Calculated properties

We ran TASK on r2SCAN geometries on GaP (F-43m) with Sc on 3.12% of the Ga sites (7.7×10²⁰ cm⁻³) (periodic array of neutral dopants, at the undoped r2SCAN lattice, no spin-orbit coupling) (remark: not checked against measurements) and found that its average energy above the valence band maximum of the Sc d level in the conduction band is 2.76 eV, its E_bottom(Sc d level in CB) − EV is 2.29 eV, its top of the Sc d states in the conduction band, measured from the valence band maximum is 3.42 eV, its electron filling of the scandium d level resonant with the conduction band is 0.0 % and its Sc contribution to the Sc d-derived level in the conduction band is 46 %.